Computed values

r2SCAN predicts that HfMoN (space group P3m1) has a near-Fermi-level density of states (DOS, window half-width ≈ 0.4 eV) of 0.349 states/eV per atom.